ZnTe:Li ([Li] = 10^16.8 cm⁻³, growth temperature 1000 °C, anion share 0.98) / VASP (PBEsol with hybrid band edges) / log10 of the free hole concentration p in cm⁻³: 17.89 / log10 of the number of compensating elementary charges per cm³: 15.74 / supersaturation of the dopant: -1.07 eV